orthorhombic BaLaNiTe3 (#63)
functional: r2SCAN+rVV10
avg. Bader vol. (Ba): 28.7 Å3
avg. Bader vol. (La): 22.9 Å3
avg. Bader vol. (Ni): 16.9 Å3
avg. Bader vol. (Te): 42.7 Å3

tetragonal Ba2CuSbO6 (#139)
functional: r2SCAN
avg. Bader vol. (Ba): 21.4 Å3
avg. Bader vol. (Cu): 8.6 Å3
avg. Bader vol. (Sb): 8.9 Å3
avg. Bader vol. (O): 12.6 Å3

triclinic C19H8AuCl10Tl (#2)
functional: r2SCAN+rVV10
avg. Bader vol. (Tl): 30.3 Å3
avg. Bader vol. (Au): 26.0 Å3
avg. Bader vol. (C): 9.6 Å3
avg. Bader vol. (H): 6.8 Å3
avg. Bader vol. (Cl): 28.1 Å3

rhombohedral Sc4MgRhGa2 (#166)
functional: r2SCAN
avg. Bader vol. (Sc): 12.3 Å3
avg. Bader vol. (Mg): 8.5 Å3
avg. Bader vol. (Rh): 28.4 Å3
avg. Bader vol. (Ga): 32.7 Å3

Sc5Mg2Rh2Ga (P4/mbm)
functional: r2SCAN
avg. Bader vol. (Sc): 13.5 Å3
avg. Bader vol. (Mg): 17.2 Å3
avg. Bader vol. (Rh): 36.5 Å3
avg. Bader vol. (Ga): 34.3 Å3

rhombohedral K3NaTl4Br8 (#166)
functional: r2SCAN+rVV10
avg. Bader vol. (K): 21.2 Å3
avg. Bader vol. (Na): 10.8 Å3
avg. Bader vol. (Tl): 33.2 Å3
avg. Bader vol. (Br): 42.9 Å3

monoclinic SrZn11Al (#12)
functional: r2SCAN
avg. Bader vol. (Sr): 17.8 Å3
avg. Bader vol. (Zn): 16.2 Å3
avg. Bader vol. (Al): 12.3 Å3

orthorhombic Ca3SbP (#62)
functional: r2SCAN+rVV10
avg. Bader vol. (Ca): 16.1 Å3
avg. Bader vol. (Sb): 61.8 Å3
avg. Bader vol. (P): 41.8 Å3

orthorhombic Zr4CoN2 (#63)
functional: r2SCAN
avg. Bader vol. (Zr): 14.3 Å3
avg. Bader vol. (Co): 22.2 Å3
avg. Bader vol. (N): 12.8 Å3

tetragonal Ba2Au3In4Sn (#115)
functional: r2SCAN
avg. Bader vol. (Ba): 27.9 Å3
avg. Bader vol. (Au): 30.2 Å3
avg. Bader vol. (In): 23.8 Å3
avg. Bader vol. (Sn): 29.1 Å3

monoclinic Pb2AuNpO8 (#12)
functional: r2SCAN
avg. Bader vol. (Pb): 16.0 Å3
avg. Bader vol. (Au): 17.9 Å3
avg. Bader vol. (Np): 14.2 Å3
avg. Bader vol. (O): 13.9 Å3

monoclinic RbIF4 (#15)
functional: r2SCAN
avg. Bader vol. (Rb): 26.4 Å3
avg. Bader vol. (I): 24.6 Å3
avg. Bader vol. (F): 17.0 Å3